First-principles data

- Li2In2SiS6 in Cc, monoclinic, neutral V_S (site 6 of 6), 44-atom cell, chemical potentials of the pure elements: r2SCAN+SOC (remark: doubtful: it includes the strain energy of another functional's geometry) formation energy E_f 2.49 eV
- FePt5 in P4/mmm, tetragonal: SCAN+rVV10 magnetization M 0.63 Bohr magnetons per atom
- RbTiSe2, thin (001)-oriented layer, approximately 8 Å thick, indexed in the unit cell of the ordered structure: HISS ionization potential (IP) 5.57 eV
- wurtzite-derived Zn3MoN4, S_N (site 2 of 3), 1 out of 16: r²SCAN net magnetic moment of the simulation cell (spin only) 1 μ_B, maximum spin magnetic moment on a single atom 0.444 μ_B
- Pd7SnGe2 in I4/mmm, (100) surface, 4.0 Å film: r2SCAN+SOC electron work function 4.77 eV
- CaPd4Sn2 in I4/mcm, tetragonal, (1 0 1) facet, 14.5 Å thick: PET-OMat-S (machine-learned potential) surface formation energy 0.96 J m-2
- HfAgZn in I4mm, (110) surface, 10.8 Å film: HSE06 near-Fermi-level density of states (DOS, window half-width ≈ 0.2 eV) 0.420 states/eV per atom
- Y2Sc3AlN6 in C2, Cd substituting for Sc (site 2 of 3), 1 in 9: PBEsol energy of substitution 5.60 eV
- Au12In3Sb in Fmm2: PET-OMat-S (machine-learned potential) (remark: doubtful: the cell and its end members may not have kept one structure) mixing enthalpy with respect to Pmmn Au3In and Pmmn Au3Sb 0.372 meV/atom
- CaMnFeC2 in Fdd2, orthorhombic: PET-OMat-S (machine-learned potential) polycrystalline transverse sound velocity 3.938 km s⁻¹, Debye temperature derived from elastic moduli 582.7 K
- TaW4Mo in P21/m, (001) surface, 15.5 Å film: HSE06 calculated band-gap energy 0.00 eV
- chalcopyrite zinc silicon diarsenide in I-42d, tetragonal: r²SCAN length of lattice vector a 5.606 Å, cell parameter along the c axis 10.92 Å; vs lab value: a = 5.61, c = 10.88 Å (chalcopyrite, 298 K)